First-principles data

Q: What does DFT (r2SCAN) give for PdRuY2 [P4/mmm, #123]?
A: The shear elastic modulus is 45.3 GPa, the modulus of elasticity in tension is 119 GPa, the Poisson's ratio is 0.31, the density is 7.83 g cm⁻³, the bulk modulus B is 107 GPa and the universal anisotropy index A^U is 0.33.

Task: estimate the DFT (r2SCAN) result for Pt10LaCa [Pmmm, #47].
Answer: volume per atom 18.4 Å³ per atom

Q: What does r²SCAN+rVV10 give for C4H8N10O6 [P-1, #2]?
A: The ΔHf is -0.13 eV atom⁻¹.

Task: estimate the r²SCAN+rVV10 result for PtCs2ICl3 [Amm2, #38].
Answer: Bader volume averaged over Cs sites 37.7 Å3, Bader volume averaged over Pt sites 28.1 Å3, Bader volume averaged over I sites 49.0 Å3 and Bader volume averaged over Cl sites 31.2 Å3

Q: What does DFT (r2SCAN) give for Zn4Ag4La3 [Immm, #71]?
A: The DOS at EF is 0.80 per eV per atom.

Q: What does r²SCAN+U shifted to the HSE06 gap give for V2PdNiO8 [P-3m1, #164]?
A: The computed optical absorption onset relative to Eg is 0.14 eV, the direct-transition absorption onset at α = 10 × 10⁴ cm⁻¹ is 2.98 eV, the direct optical absorption coefficient α at λ = 589 nm is 0.00 per μm and the photovoltaic efficiency limit of a 0.5 μm film from direct optical transitions is 6.8 %.

Task: estimate the DFT (r2SCAN) result for LaMg6In6 [Immm].
Answer: principal component of the electric field gradient at the lanthanum site 2.98 ×10²¹ V/m², lanthanum electric field gradient (EFG) asymmetry parameter 0.22, modulus of the lanthanum nuclear quadrupole coupling e²Qq/h 14.8 MHz and highest La NQR frequency 3.16 MHz

Q: What does DFT (r2SCAN) give for BiMg4SbN [Cmcm, #63]?
A: The Bi 6s PDOS per atom integrated over occupied states is 1.9, the occupied Bi 6s band center relative to the Fermi level is -10.69 eV, the Bi 6p PDOS per atom integrated over occupied states is 4.6, the occupied Bi 6p band center relative to the Fermi level is -2.01 eV, the Sb 5s PDOS per atom integrated over occupied states is 1.8 and the occupied Sb 5s band center relative to the Fermi level is -9.01 eV.